DFT results

adsorbed HCOO on the (111) surface of molybdenum, simulation cell of 1.2 nm² in the surface plane by rev-vdW-DF2 (remark: the surface itself rearranges) -> average formation energy per adsorbate at a coverage of 11.6 nm⁻², relative to gas-phase H2O, CH4 and H2 0.99 eV
an adlayer of OH on Si-terminated CoSi2(111), 1.12 nm² cell by r2SCAN+rVV10//rev-vdW-DF2 (remark: not checked against measurements; lies above a mixture of thinner and denser layers in rev-vdW-DF2) -> average formation energy per adsorbate at a coverage of 3.6 nm⁻², relative to gas-phase H2O and H2 -1.06 eV
adlayer of Cp on Si-terminated tetragonal MoSi2(112), simulation cell of 1.65 nm² in the surface plane by rev-vdW-DF2 (remark: not checked against measurements; the surface itself rearranges) -> average formation energy per adsorbate at a coverage of 5.4 nm⁻², relative to gas-phase CH4 and H2 5.81 eV
NH adlayer on the Si-terminated C49-TiSi2(021) surface (a < c < b), simulation cell of 1.36 nm² in the surface plane by optB88-vdW//rev-vdW-DF2 (remark: not checked against measurements; the surface itself rearranges) -> average formation energy per adsorbate at a coverage of 14.7 nm⁻², relative to gas-phase NH3 and H2 -0.60 eV, average formation energy per adsorbate at a coverage of 15.5 nm⁻², relative to gas-phase NH3 and H2 -0.56 eV
Ru(10-15) with an adlayer of C atoms, simulation cell of 1.35 nm² in the surface plane by RPBE//rev-vdW-DF2 (remark: the surface itself rearranges) -> average formation energy per adsorbate at a coverage of 8.9 nm⁻², relative to gas-phase CH4 and H2 1.68 eV, average formation energy per adsorbate at a coverage of 12.6 nm⁻², relative to gas-phase CH4 and H2 1.84 eV, average formation energy per adsorbate at a coverage of 13.3 nm⁻², relative to gas-phase CH4 and H2 1.95 eV
adsorbed CHC on the Ni/Si-terminated (111) surface of NiSi, simulation cell of 1.16 nm² in the surface plane by r2SCAN+rVV10//rev-vdW-DF2 (remark: not checked against measurements; the surface itself rearranges; lies above a mixture of thinner and denser layers in rev-vdW-DF2) -> average formation energy per adsorbate at a coverage of 7.8 nm⁻², relative to gas-phase CH4 and H2 3.73 eV